Simulation summary

We ran DFT (LDA) on Yb-doped polar orthorhombic HfO2 (Pca2₁) with Yb on 12.5% of cation sites and charge-compensating vacancies on 3.12% of O sites (stress-free, single Hf28Yb4O62 special quasirandom structure, collective polarization reversal through the Pbcm intermediate with oxygen crossing the cation planes) (remark: the same calculation in r2SCAN+rVV10 missed its lab check; real films switch at far lower fields) and found that its intrinsic switching field from the maximum slope of the energy path, forward is 26.4 MV/cm and its backward-switching intrinsic E_c, from the steepest gradient of the energy–polarization path is 30.0 MV/cm. We ran LAK on r2SCAN geometries on an O atom (bonded to 1 In, 1 Ga and 2 Zn; 3.39 Å from the defect) at an O vacancy (charge +2; the missing O was bonded to 1 In and 3 Zn; nearest metals Zn at 1.8 Å, Zn at 2.7 Å, In at 3.1 Å, Zn at 3.5 Å and Ga at 3.6 Å) in amorphous indium gallium zinc oxide with an atomic ratio of In:Ga:Zn = 2:1:2 (remark: such values missed their lab check; a learned potential made the glass; includes a lasting rearrangement of the glass; the sign means little, as η is near 1) and found that its C_Q(¹⁷O) is -2.59 MHz. We ran scalar-relativistic Hartree-Fock on an isolated Tc⁰–Tc⁰ atom pair (b = 0 trajectory on the lowest electronic state found, as a function of relative translational energy) (remark: not checked against measurements) and found that its distance of closest approach r_0 at E = 10 eV is 1.622 Å, its distance of closest approach r_0 at E = 30 eV is 1.364 Å, its distance of closest approach r_0 at E = 100 eV is 1.121 Å, its distance of closest approach r_0 at E = 300 eV is 0.906 Å, its distance of closest approach r_0 at E = 1000 eV is 0.680 Å and its distance of closest approach r_0 at E = 3000 eV is 0.4817 Å. We ran hybrid DFT (HSE06) on interstitial Ni (Ni_i) in orthorhombic GeAsSe (space group Pnna) and found that its closest nickel–selenium distance, charge state +2 is 2.44 Å, its closest nickel–arsenic distance, charge state +1 is 2.36 Å and its closest nickel–germanium distance, charge state 0 is 2.27 Å. When the reactant complex of the gas-phase oxidative addition Ir(acac)(cod) + HCl → IrH(acac)(cod)Cl (singlet; acac: acetylacetonate, cod: 1,5-cyclooctadiene) is calculated with PBE0-D3(BJ)//ωB97X-D3(BJ) (remark: not checked against measurements), the enthalpy change from the free reactants at 298 K is -40.8 kJ/mol. When NHMe2/Cu(100) (bare surface) (non-dissociative adsorption, θ = 0.99 nm⁻²) is calculated with rev-vdW-DF2, the shortest N-Cu bond length between adsorbate and surface is 2.12 Å. When vapor-phase SiF2 insertion into a bond of WOCl4 producing WO(SiClF2)Cl3 is calculated with CCSD(T)//ωB97X-D3(BJ) (remark: the same calculation in ωB97M-V missed its lab check on transition metals' reaction enthalpies), the enthalpy of reaction at 298 K is -159.2 kJ/mol. We ran LC-ωPBE-D3(BJ)/SMD//B3LYP-D4 on the wet-etch step in which H3PO4 in water breaks the Ga-Sb bond of the GaSb cluster model Ga(OH)2(H2O)-SbH2 (extra explicit waters: 3, etchant: 1 M, path: new group binds to the metal first) (remark: this method missed its lab check; includes the metal's uptake of water; the metal may hold too few waters) and found that its relative Gibbs energy of the post-reaction complex (25 °C, separated reactants as zero) is -23.6 kJ/mol.